Calculated properties

Within SCAN, GeMgSeTe (P-6m2) (remark: doubtful: it includes the strain energy of another functional's geometry) is found to have an energy of formation of -0.45 eV/atom. Pb2ZrTiO6 (lead zirconate titanate 50/50) (I4/m) was studied in PBEsol, where its energy of formation equals -2.45 eV/atom. ordered Sn0.5Si0.5C (P63mc) was studied in PET-OMat-S (machine-learned potential), where its energy of formation equals 0.41 eV/atom. Pb3SiSe (P3m1) was studied in PET-OMat-S (machine-learned potential), where its energy of formation equals 0.01 eV/atom.